phonons alone in r2SCAN, at 300 K predicts that KCaCu2H6 (Fm-3m) (spin-orbit: if heavy) has a phonon-limited electrical resistivity at 300 K of 17.73 uOhm cm and a conduction-electron mean free path at 300 K calculated with r2SCAN plus any correction for spin-orbit interaction of 12.8 nm.
phonons alone in r2SCAN, at 300 K gives Ag2 Ba1 (P6/mmm, no. 191) (spin-orbit: if heavy) a phonon-limited electrical resistivity at 300 K of 14.17 uOhm cm and a conduction-electron mean free path at 300 K calculated with r2SCAN plus any correction for spin-orbit interaction of 16.7 nm.
phonons alone in PBEsol, with the spins held in order, at 300 K predicts that Fe6Co2Sn (R-3) has a phonon-limited electrical resistivity at 300 K of 6.24 uOhm cm and a phonon-limited electron MFP at 300 K of 24.9 nm.
the Boltzmann equation for a metal (on r2SCAN's electron-phonon coupling, with PBEsol's spin-orbit correction) predicts that B4 Bi1 Hf4 S1 (P-6m2, no. 187) (spin-orbit: if heavy) has a phonon-limited electrical resistivity at 300 K of 21.51 uOhm cm, a ρph(300 K) along the best-conducting direction (r2SCAN, SOC-corrected where applicable) of 15.54 uOhm cm, a resistivity anisotropy ρ_max/ρ_min (r2SCAN, with any spin-orbit correction) of 5.95, a conduction-electron mean free path at 300 K calculated with r2SCAN plus any correction for spin-orbit interaction of 9.7 nm, a Drude relaxation time at 300 K (r2SCAN, with any spin-orbit correction) of 13.0 fs and an electrical resistivity of a square nanowire 8 nm wide at 300 K (r2SCAN, with any SOC correction) of 27.4 uOhm cm.
phonons alone in r2SCAN, at 300 K gives Cu3 Mg2 Sr2 Zn12 (R-3m, no. 166) (spin-orbit: if heavy) a phonon-limited electrical resistivity at 300 K of 17.29 uOhm cm and a conduction-electron mean free path at 300 K calculated with r2SCAN plus any correction for spin-orbit interaction of 9.5 nm.
phonons alone in r2SCAN, at 300 K gives Al1 Be1 Ni2 (Fm-3m, no. 225) (spin-orbit: if heavy) a phonon-limited electrical resistivity at 300 K of 6.32 uOhm cm and a conduction-electron mean free path at 300 K calculated with r2SCAN plus any correction for spin-orbit interaction of 13.9 nm.
the Boltzmann equation for a metal (on r2SCAN's electron-phonon coupling, with PBEsol's spin-orbit correction) gives Al1 Li3 Pt4 (Im-3m, no. 229) (spin-orbit: if heavy) a phonon-limited electrical resistivity at 300 K of 5.28 uOhm cm, a ρph(300 K) along the best-conducting direction (r2SCAN, SOC-corrected where applicable) of 5.28 uOhm cm, a resistivity anisotropy ρ_max/ρ_min (r2SCAN, with any spin-orbit correction) of 1.00, a conduction-electron mean free path at 300 K calculated with r2SCAN plus any correction for spin-orbit interaction of 22.8 nm, a Drude relaxation time at 300 K (r2SCAN, with any spin-orbit correction) of 21.6 fs and an electrical resistivity of a square nanowire 8 nm wide at 300 K (r2SCAN, with any SOC correction) of 17.6 uOhm cm.
phonons alone in PBEsol, with the spins held in order, at 300 K gives Co7 Mn1 (Fm-3m, no. 225) a phonon-limited electrical resistivity at 300 K of 22.88 uOhm cm and a phonon-limited electron MFP at 300 K of 3.9 nm.
phonons alone in r2SCAN, at 300 K gives C2 N1 O2 Tm6 (P-3m1, no. 164) (spin-orbit: if heavy) a phonon-limited electrical resistivity at 300 K of 30.61 uOhm cm and a conduction-electron mean free path at 300 K calculated with r2SCAN plus any correction for spin-orbit interaction of 8.0 nm.
phonons alone in r2SCAN, at 300 K gives Mg1 O1 Sc3 (Pm-3m, no. 221) (spin-orbit: if heavy) a phonon-limited electrical resistivity at 300 K of 27.90 uOhm cm and a conduction-electron mean free path at 300 K calculated with r2SCAN plus any correction for spin-orbit interaction of 8.1 nm.
phonons alone in r2SCAN, at 300 K predicts that ErYSe2 (P4/mmm) (spin-orbit: if heavy) has a phonon-limited electrical resistivity at 300 K of 39.04 uOhm cm and a conduction-electron mean free path at 300 K calculated with r2SCAN plus any correction for spin-orbit interaction of 2.8 nm.
phonons alone in PBEsol, with the spins held in order, at 300 K predicts that Co2 Ni1 (Pnma, no. 62) has a phonon-limited electrical resistivity at 300 K of 2.14 uOhm cm and a phonon-limited electron MFP at 300 K of 68.2 nm.
phonons alone in r2SCAN, at 300 K gives Ti3Al2O (P4132) (spin-orbit: if heavy) a phonon-limited electrical resistivity at 300 K of 105.73 uOhm cm and a conduction-electron mean free path at 300 K calculated with r2SCAN plus any correction for spin-orbit interaction of 4.1 nm.
phonons alone in r2SCAN, at 300 K predicts that Al2 C5 Zr4 (P-3m1, no. 164) (spin-orbit: if heavy) has a phonon-limited electrical resistivity at 300 K of 75.38 uOhm cm and a conduction-electron mean free path at 300 K calculated with r2SCAN plus any correction for spin-orbit interaction of 3.5 nm.
phonons alone in r2SCAN, at 300 K gives C3 O1 Sc1 Zr3 (P4/mmm, no. 123) (spin-orbit: if heavy) a phonon-limited electrical resistivity at 300 K of 23.42 uOhm cm and a conduction-electron mean free path at 300 K calculated with r2SCAN plus any correction for spin-orbit interaction of 8.8 nm.
phonons alone in r2SCAN, at 300 K predicts that C3 Ga1 Ti4 (P6_3/mmc, no. 194) (spin-orbit: if heavy) has a phonon-limited electrical resistivity at 300 K of 19.20 uOhm cm and a conduction-electron mean free path at 300 K calculated with r2SCAN plus any correction for spin-orbit interaction of 13.4 nm.